Simulation summary

Compound	Symmetry	System	Method	Plasma energy of the free electrons [eV]
Ba1 Nb3 O7	I-4m2, No. 119	-	r²SCAN, from the optical spectrum	4.35
GeNbS4	Pm	-	r²SCAN, from the optical spectrum	2.77
Au1 Bi1 Pd2	Fm-3m, No. 225	-	r²SCAN, from the optical spectrum	6.18
Pt2 Rb1	Fd-3m, No. 227	-	r²SCAN, from the optical spectrum	4.80
Au3 Cd1	P63/mmc, No. 194	-	r²SCAN, from the optical spectrum	8.01
C1 Hg3 N1 Sc3	P3m1, No. 156	-	r²SCAN+rVV10, from the optical spectrum	3.95
Sr2AgAu	Amm2	wavelength: 633, thickness: 10	r²SCAN, from the optical spectrum	4.26